Simulation summary

STO (SrTiO3) (P4mm, #99) was studied in DFT (PBEsol) (remark: doubtful), where its hole mass (harmonic mean over directions) equals 1.145 m_e.